First-principles data

Compound & Symmetry & Functional & Formation energy per atom [eV per atom] \\
\hline
Cu4Ti3Ca3 & #51 & r2SCAN & -0.10 \\
Rb2KP & F-43m & LAK & -0.28 \\